{"compound": "Zn at the Σ9 (114)[1-10] symmetric tilt grain boundary in fcc Ir", "system": "one solute atom per 1.25 nm²", "method": "r2SCAN", "remark": "not checked against measurements; the parted cell's thin grains changed as it relaxed", "free-surface segregation energy from a substitutional site in bulk Ir (negative if bound) (solute at its most stable site on either fracture surface) [eV]": -1.29}